Simulation summary

1. CuHgCdInTe4 (space group I-4), temperature: 600, bands: hse06, carriers: holes, doping: 19: r2SCAN's bands fitted to HSE06's (with spin-orbit coupling) E_g used (HSE06+SOC) 0.56 eV
2. Ti₅O₃N₄ (space group C2/m): DFT (PBEsol) heat of formation -2.23 eV per atom
3. YSc₄O (space group Cmcm), (0 2 1) facet: r2SCAN+rVV10 surface formation energy 1.29 J m-2
4. β-NaFeO2-type zinc germanium nitride: PBEsol, with the gap widened to HSE06's ion-clamped dielectric constant (E_g increased to the HSE06 value) 5.2, static dielectric constant with the band gap corrected to the HSE06 value 10.0
5. Nb₃Ag (space group Cmmm): r2SCAN meta-GGA ρ_calc 9.04 g/cm^3, energy above the lowest-energy combination of other phases 66 meV/atom, cohesive energy E_c 5.48 eV per atom, DOS at the Fermi level 0.67 per eV per atom
6. CuGeSiBAs₄ (space group I4̄): r2SCAN meta-GGA total magnetic moment per atom 0.00 Bohr magnetons per atom
7. CsCrTiV₂O₈ (space group Cm): r2SCAN+U average volume per atom 11.8 A^3/atom
8. Cs₂Ge₂Te₅ (space group C2/c), (1 0 0) facet: r2SCAN+rVV10 valence band maximum below the vacuum level 4.86 eV